Calculated properties

formula; space group; case; method; remark; result
ScCuSnS3; P2_1/m, No. 11; -; HSE06 hybrid DFT; without LO-TO splitting; ω_max(Γ) 307 cm-1
CaCo2GeP; I4mm; -; DFT (PBEsol); -; volume per atom 14.5 Å^3/atom
ordered Si0.5Sn0.5; P-6m2, No. 187; -; PET-OMAD-S (machine-learned potential); -; "isotropic average of the lattice thermal conductivity tensor at 300 K 31.46 W/m-K; κph(300 K) perpendicular to the c axis 34.09 W/m-K; c-axis lattice thermal conductivity at 300 K 26.19 W/m-K; average κL at 300 K (isotopically pure) 35.51 W/m-K"
CuAgSi2N2O2; Pm, No. 6; -; DFT (PBEsol); -; orientationally averaged effective hole mass (harmonic average) 0.642 m_e
Cu3VS3Se; R3m, No. 160; -; r2SCAN+SOC; -; formation enthalpy -0.70 eV per atom
NiPd2In3; P-3m1, No. 164; -; DFT (PBEsol); -; bulk elastic modulus 138 GPa
InGa5AlAs7; R3m; -; DFT (PBEsol); doubtful: the gap is so narrow that the bands may be inverted; electron effective mass 0.03 m_e
NbCu2; P6/mmm, No. 191; 12 GPa; WC; -; "density of states N(E) averaged over approximately EF ± 0.2 eV 0.302 states/eV per atom; ⟨vF⟩ 5.377 10⁵ m/s"
BaMgZn2Ge2; C2/m; -; BEEF-vdW; -; density of states N(E) averaged over approximately EF ± 0.4 eV 0.228 states/eV per atom
ordered InAl0.5Ga0.5Se3; P1, No. 1; 8 GPa; r2SCANh; -; calculated VBM–CBM gap 2.11 eV
CsO4I; F-43m; -; RS-DDH; -; calculated VBM–CBM gap 7.20 eV
Sr2AuP; Fm-3m, No. 225; -; r2SCAN+D3(BJ); -; formation enthalpy -1.05 eV per atom